Calculated properties

Q: What does r²SCAN give for cubic CaBaLiKH6 (F-43m)?
A: The mean atomic volume is 15 Å^3/atom.

Q: What does r²SCAN give for monoclinic ZrThScBaN4 (P2/m)?
A: The mean atomic volume is 15 Å^3/atom.

Q: What does r²SCAN give for tetragonal GaPd7As2 (I4/mmm)?
A: The mean atomic volume is 16 Å^3/atom.

Task: estimate the r²SCAN result for trigonal Al2Au14Ni43 (P-3).
Answer: mean atomic volume 12 Å^3/atom